Computed values

GGA-PBEsol predicts that AgPd2FeO4 (space group C2/m) has a cell length a of 11.99 Å, a unit-cell edge length b of 2.808 Å, a c-axis length of 5.973 Å, a D_calc of 7.402 g/cm3, an average distance from each atom to its closest neighbor of 1.938 Å and an angle between the a and c axes of the conventional cell of 100.6 deg. PBE+U gives Ca3NiTa2O9 (space group No. 164) a cell length a of 5.616 Å and a c-axis length of 6.930 Å.